formula; symmetry; system; method; result
Ti₅NbC₂N₄; P3m1; neutral missing nitrogen atom (VN) (site 4 of 4), 48-atom cell; r2SCAN; average outward breathing displacement of the defect's nearest neighbours 0.054 angstrom
La₂Ni₃Ga₂; P2₁/m; neutral nickel on the gallium site (NiGa), 28-atom cell; r2SCAN; "average outward breathing displacement of the defect's nearest neighbours 0.074 angstrom; maximum atomic displacement in the host lattice 0.373 angstrom"
Ta2NbSb; P42/mmc; neutral Nb-on-Ta antisite, 32-atom cell; r2SCAN; "average outward breathing displacement of the defect's nearest neighbours 0.002 angstrom; maximum atomic displacement in the host lattice 0.008 angstrom"
Na₂H₄AlO₄Cl; P4/nmm; neutral sodium on the aluminum site (NaAl), 48-atom cell; r2SCAN; "average outward breathing displacement of the defect's nearest neighbours 0.433 angstrom; maximum atomic displacement in the host lattice 0.433 angstrom"
matlockite-type bismuthyl chloride; -; neutral missing chlorine atom (VCl), 24-atom cell; r²SCAN+D3(BJ); "average outward breathing displacement of the defect's nearest neighbours -0.014 angstrom; maximum atomic displacement in the host lattice 0.075 angstrom"
In2Se; P63/mmc; neutral Se vacancy, 24-atom cell; r2SCAN; "average outward breathing displacement of the defect's nearest neighbours -0.399 angstrom; maximum atomic displacement in the host lattice 0.405 angstrom"
ordered SnPtS₂.₅Se₁.₅; P3m1; neutral missing sulfur atom (VS) (site 1 of 5), 36-atom cell; HSE06+D3; "average outward breathing displacement of the defect's nearest neighbours 0.048 angstrom; maximum atomic displacement in the host lattice 0.708 angstrom"
ordered In₀.₅Ga₀.₅S₀.₇₅Se₀.₂₅; R3m; neutral missing indium atom (VIn) (site 2 of 2), 32-atom cell; r²SCAN+D3(BJ); "average outward breathing displacement of the defect's nearest neighbours -0.299 angstrom; maximum atomic displacement in the host lattice 1.664 angstrom"
TiAlN; I-4m2; neutral Al vacancy, 30-atom cell; r2SCAN; "average outward breathing displacement of the defect's nearest neighbours 0.115 angstrom; maximum atomic displacement in the host lattice 0.195 angstrom"
TaW3S3Se5; P3m1; neutral Ta-on-W antisite (next to 6 Se), 36-atom cell; r²SCAN+D3(BJ); "average outward breathing displacement of the defect's nearest neighbours 0.030 angstrom; maximum atomic displacement in the host lattice 0.035 angstrom"
Hf₂Pt₃Ni₃; P6₃/mmc; neutral missing platinum atom (VPt), 48-atom cell; r2SCAN; "average outward breathing displacement of the defect's nearest neighbours -0.044 angstrom; maximum atomic displacement in the host lattice 0.154 angstrom"
SrPdRhGe₂; P4/nmm; neutral missing rhodium atom (VRh), 30-atom cell; r2SCAN; "average outward breathing displacement of the defect's nearest neighbours -0.065 angstrom; maximum atomic displacement in the host lattice 0.115 angstrom"
Sc₂Pd₂Sn; R-3m; neutral scandium on the palladium site (ScPd), 35-atom cell; r2SCAN; "average outward breathing displacement of the defect's nearest neighbours 0.061 angstrom; maximum atomic displacement in the host lattice 0.290 angstrom"
Zr₆CoSn₂; P-62m; neutral missing zirconium atom (VZr) (14-fold site), 27-atom cell; r2SCAN; "average outward breathing displacement of the defect's nearest neighbours -0.048 angstrom; maximum atomic displacement in the host lattice 0.173 angstrom"
BeCdSSe; P3m1; neutral missing beryllium atom (VBe), 36-atom cell; r2SCAN; "average outward breathing displacement of the defect's nearest neighbours 0.187 angstrom; maximum atomic displacement in the host lattice 0.325 angstrom"
Ti4N2PSb; P-6m2; neutral Sb-on-P antisite, 32-atom cell; r2SCAN; "average outward breathing displacement of the defect's nearest neighbours 0.135 angstrom; maximum atomic displacement in the host lattice 0.141 angstrom"
BaCa₃Pd; I4mm; neutral calcium on the barium site (CaBa), 25-atom cell; r2SCAN; "average outward breathing displacement of the defect's nearest neighbours -0.068 angstrom; maximum atomic displacement in the host lattice 0.117 angstrom"
B₃PAsSb; Cm; neutral phosphorus on the arsenic site (PAs), 36-atom cell; r2SCAN; "average outward breathing displacement of the defect's nearest neighbours -0.078 angstrom; maximum atomic displacement in the host lattice 0.082 angstrom"
GeSi₅; P2/c; neutral germanium on the silicon site (GeSi) (site 1 of 3), 48-atom cell; r2SCAN; "average outward breathing displacement of the defect's nearest neighbours 0.039 angstrom; maximum atomic displacement in the host lattice 0.042 angstrom"
Ti₂NbRu₆Al₃; C2/m; neutral missing ruthenium atom (VRu) (next to 4 Al, 2 Nb and 2 Ti), 24-atom cell; r2SCAN; "average outward breathing displacement of the defect's nearest neighbours -0.023 angstrom; maximum atomic displacement in the host lattice 0.061 angstrom"
ZrTi3C2Se2; P3m1; neutral Ti vacancy (site 2 of 3), 32-atom cell; r2SCAN; "average outward breathing displacement of the defect's nearest neighbours 0.123 angstrom; maximum atomic displacement in the host lattice 0.124 angstrom"
In₃Sn₅; Pmmm; neutral tin on the indium site (SnIn) (next to 2 In and 10 Sn), 32-atom cell; PBEsol; "average outward breathing displacement of the defect's nearest neighbours 0.005 angstrom; maximum atomic displacement in the host lattice 0.021 angstrom"
La2Cu3Ge; Fmmm; neutral La vacancy (next to 8 Cu and 4 Ge), 36-atom cell; r2SCAN; "average outward breathing displacement of the defect's nearest neighbours -0.015 angstrom; maximum atomic displacement in the host lattice 0.097 angstrom"
BaCaMgZn; F-43m; neutral Mg vacancy, 32-atom cell; r2SCAN; "average outward breathing displacement of the defect's nearest neighbours -0.021 angstrom; maximum atomic displacement in the host lattice 0.161 angstrom"